First-principles data

RPBE//rev-vdW-DF2 predicts that the reaction Ir(acac)3* + O* → Ir(acac)2* + CH3C(O)2CHC(CH3)O* on Ir(111) (acac: acetylacetonate) (remark: the path may rise further; the barrier may be far too high, as the path may not begin at the reactant's lowest pose; only an estimate, as no saddle converged) has an activation energy Ea (reference: reactants adsorbed separately) of 1.76 eV.
r²SCAN+rVV10//rev-vdW-DF2 gives the elementary step MoO2NCl* + H* → MoO2N* + HCl* on β-Mo2N(001) with mixed Mo/N termination (remark: the same calculation in rev-vdW-DF2 missed its lab check; the program warned about an electronic state; only an estimate, as no saddle converged) an activation energy Ea (reference: reactants adsorbed separately) of 1.96 eV.
RPBE//rev-vdW-DF2 gives cyclo[CCHCHCHCHCH](ads) + O(ads) → cyclo[CCCHCHCHCH](ads) + OH(ads) on Ru(10-15) an activation energy Ea (reference: reactants adsorbed separately) of 1.67 eV.
rev-vdW-DF2 gives *CH3CC + *O → *CH2CC + *OH on Cu(111) (remark: this method missed its lab check) an activation energy Ea (reference: reactants adsorbed separately) of 0.53 eV.
RPBE//rev-vdW-DF2 predicts that the reaction BH3* + Cl* → BH2* + HCl* on Mo(110) precovered with 5.3 Cl per nm² (1.12 nm² cell) (remark: the layer rearranges into a higher form than its reference, and a lower one may exist) has an activation energy Ea (reference: reactants adsorbed separately) of 1.83 eV.
rev-vdW-DF2 predicts that the reaction Ta(N(CH3)2)2N* + H* → Ta(N(CH3)2)N* + HN(CH3)2* on N-terminated ε-TaN(10-11) (remark: this method missed its lab check; the saddle is only one stage's, and another may be higher; DFT didn't follow the whole path) has an activation energy Ea (reference: reactants adsorbed separately) of 2.26 eV.
optB88-vdW//rev-vdW-DF2 predicts that the reaction Cu(P(CH3)3)(Cp)* + H* → Cu(P(CH3)3)* + CpH* on Al-terminated θ-CuAl2(001) (remark: the same calculation in rev-vdW-DF2 missed its lab check; only an estimate, as no saddle converged) has an activation energy Ea (reference: reactants adsorbed separately) of 0.26 eV.
rev-vdW-DF2 gives the reaction SiCl* + H* → HCl* + Si* on Ni/Si-terminated NiSi(111) (remark: this method missed its lab check) an activation energy Ea (reference: reactants adsorbed separately) of 1.69 eV.
RPBE//rev-vdW-DF2 predicts that the reaction NH2* + NH* → NH3* + N* on Hf/N-terminated HfN(100) (remark: the program warned about an electronic state; the top lies below the separated reactants or products) has an activation energy Ea (reference: reactants adsorbed separately) of 1.29 eV.
r²SCAN+rVV10//rev-vdW-DF2 gives the reaction CH2CHCH2O* + O* → CH2CHCHO* + OH* on Rh(111) (remark: the same calculation in rev-vdW-DF2 missed its lab check; the slab's lower magnetic state isn't used) an activation energy Ea (reference: reactants adsorbed separately) of 1.22 eV.
optB88-vdW//rev-vdW-DF2 gives the elementary step H* + Ta(CH3CH(CH2)CH3)Cl4* → CH3CH(CH3)CH3* + TaCl4* on Al3Ta(110) (Al termination) (remark: the same calculation in rev-vdW-DF2 missed its lab check; a lower minimum lies just before the saddle) an activation energy Ea (reference: reactants adsorbed separately) of 0.12 eV.
optB88-vdW//rev-vdW-DF2 predicts that the reaction W((CH3)3CN)2(N(CH3)2)2* + O* → W((CH3)3CN)2(CH3NCH2)(N(CH3)2)* + OH* on W(110) (remark: the same calculation in rev-vdW-DF2 missed its lab check) has an activation energy Ea (reference: reactants adsorbed separately) of 1.79 eV.
r²SCAN+rVV10//rev-vdW-DF2 gives the surface step SiF* + H* → HF* + Si* over Si-terminated CoSi2(111) (remark: the same calculation in rev-vdW-DF2 missed its lab check) an activation energy Ea (reference: reactants adsorbed separately) of 2.69 eV.
r²SCAN+rVV10//rev-vdW-DF2 predicts that acac_ad + HCOOH_ad → Hacac_ad + HCOO_ad on the (111) surface of Ni (Hacac: acetylacetone (enol), acac: acetylacetonate) (remark: the same calculation in rev-vdW-DF2 missed its lab check; the top lies below the separated reactants or products) has an activation energy Ea (reference: reactants adsorbed separately) of -0.14 eV.
rev-vdW-DF2 predicts that TiF4(ads) + AlCl2(ads) → AlCl2F(ads) + TiF3(ads) on Al-terminated γ-TiAl(110) (remark: this method missed its lab check) has an activation energy Ea (reference: reactants adsorbed separately) of 0.55 eV.
RPBE//rev-vdW-DF2 predicts that the conversion of adsorbed MoO2Br2 and adsorbed SiI3 into adsorbed MoO2Br and adsorbed SiBrI3 on Si-terminated tetragonal MoSi2(112) (remark: further bonds break past the saddle) has an activation energy Ea (reference: reactants adsorbed separately) of 0.66 eV.
r²SCAN+rVV10//rev-vdW-DF2 predicts that the reaction TiI4* + SiI3* → TiI3* + SiI4* on Si-terminated TiSi(210) (axes b < c < a) (remark: the same calculation in rev-vdW-DF2 missed its lab check; an adsorbate has partly split; close to its periodic image, so may depend on the cell's size; a lower path, on which other bonds change too, may exist; a much lower path may exist) has an activation energy Ea (reference: reactants adsorbed separately) of 2.35 eV.
r²SCAN+rVV10//rev-vdW-DF2 gives the reaction ScCp2* + H* → Sc(Cp)* + CpH* on Al/Sc-terminated Al3Sc(111) (remark: the same calculation in rev-vdW-DF2 missed its lab check; only an estimate, as no saddle converged) an activation energy Ea (reference: reactants adsorbed separately) of 1.40 eV.
r²SCAN+rVV10//rev-vdW-DF2 predicts that the reaction TiI4* + Si* → TiI3* + SiI* on Si/Ti-terminated C54-TiSi2(131) (axes a < b < c) (remark: the same calculation in rev-vdW-DF2 missed its lab check; close to its periodic image, so may depend on the cell's size) has an activation energy Ea (reference: reactants adsorbed separately) of 1.10 eV.
RPBE//rev-vdW-DF2 predicts that the reaction Si2H6* + Cl* → SiH3SiH2* + HCl* on Si-terminated ZrSi2(021) (axes c < a < b) (remark: a pose with a barely broken bond is lower) has an activation energy Ea (reference: reactants adsorbed separately) of 1.45 eV.
rev-vdW-DF2 predicts that Al(CH3CH(CH2)CH3)3F* + IrF5* → Al(CH3CH(CH2)CH3)2F* + Ir(CH3CH(CH2)CH3)F5* on the Al/Ir-terminated IrAl(110) surface (remark: this method missed its lab check; a bond is so stretched that an adsorbate may be little more than its pieces; the path may rise further; the barrier may be far too high, as the path may not begin at the reactant's lowest pose; the path may not begin at the reactant's pose; only an estimate, as no saddle converged) has an activation energy Ea (reference: reactants adsorbed separately) of 3.20 eV.
rev-vdW-DF2 predicts that Ti(N(CH3)2)2Cl2* + AlH2* → Ti(N(CH3)2)2Cl* + AlH2Cl* on the Al-terminated Al3Ti(110) surface (remark: this method missed its lab check) has an activation energy Ea (reference: reactants adsorbed separately) of 0.52 eV.
RPBE//rev-vdW-DF2 gives the reaction Ti(N(CH3)2)2* + H* → Ti(N(CH3)2)* + HN(CH3)2* on N/Ti-terminated TiN(100) (remark: the saddle is only one stage's, and another may be higher; DFT didn't follow the whole path) an activation energy Ea (reference: reactants adsorbed separately) of 1.43 eV.
RPBE//rev-vdW-DF2 gives the reaction MoOCl4* + SiCl3* → MoOCl3* + SiCl4* on Si-terminated Mo3Si(110) an activation energy Ea (reference: reactants adsorbed separately) of 1.06 eV.